Calculated properties

NTi [#225], B step (close-packed, with a triangular microfacet) on the N-ended (111) surface, stepped (221) surface, terraces 8.6 Å across, non-reconstructed one-layer step, edge termination of second-lowest PBEsol formation energy with chemical potentials halfway between their limits, most undercoordinated atom N (2 neighbors), N-enriched by 0.33 atoms per repeat length compared with bulk and terraces, values for the N with 2 neighbors inside a 2.53 Å radius by DFT (PBEsol) -> displacement Δz from the ideal bulk site along the outward normal of the vicinal surface 0.02 Å, average relative bond-length change Δd/d_bulk -14.4 %
the gas-phase dissociative ionization e⁻ + GaH2(NH3) → GaH2⁺ + NH3 + 2 e⁻ by ωB97M-V//ωB97X-D3(BJ) (remark: not checked against measurements) -> reaction threshold energy from thermochemistry at 0 K 7.62 eV
thermal Al3Ta ALD on Al-terminated Al3Ta(110) with Ta(N(CH3)2)5 as the tantalum precursor and Al(C2H5)3 as the subsequent co-reactant, doses: 10 Pa for 2 s then 100 Pa for 10 s, with 5 s purges by a mean-field microkinetic model on rev-vdW-DF2 (worse than guessing on published processes) (remark: this model missed its lab check; the model has no sink for the precursor's carbon, so any that stays limits growth; the cycles deposit an excess of the co-reactant's metal; the co-reactant alone keeps depositing its own metal) -> net Al loading per cycle at T = 200 °C 28 atoms/nm², net Ta loading per cycle at T = 200 °C 0.017 atoms/nm², net Al loading per cycle at T = 300 °C 3600 atoms/nm², net Ta loading per cycle at T = 300 °C 0.015 atoms/nm², net Al loading per cycle at T = 400 °C 59000 atoms/nm², net Ta loading per cycle at T = 400 °C 0.014 atoms/nm²
polar o-ZrO2 with 3.12% of the cations replaced by Mg and 1.56% of the O sites left vacant as compensation, (001) layer, -2% biaxial strain, one quasi-random Zr31MgO63 structure, lowest polarization-inversion path found with no constraint on the path, 32 formula units by DFT (r2SCAN) (remark: not checked against measurements; the path passes a structure below both polar states) -> ferroelectric switching barrier 27.0 meV per formula unit